Computed values

With DFT-r2SCAN, we obtain for an additional H atom in a-Ta50Si20N30 (in one cell, at the highest saddle of the easiest endless path, with nearby atoms Si 1.74, Ta 1.89, Si 2.03 Å away) (remark: a learned potential made the glass) an imaginary vibrational frequency of H in the fixed host (lowest of three modes) of 722 cm⁻¹, a vibrational frequency of H in the fixed host (middle of three modes) of 803 cm⁻¹ and a vibrational frequency of H in the fixed host (highest of three modes) of 1458 cm⁻¹.